Calculated properties

r2SCAN+rVV10 run on monoclinic (P21/c) ZrO2 with Fe on 12.5% of the cation sites and compensating vacancies on 3.12% of the O sites, stress-free, one quasi-random Zr28Fe4O62 cell finished: mean Bader charge of Fe = 1.86 e, mean Bader charge of Zr = 2.67 e, mean Bader charge of O = -1.33 e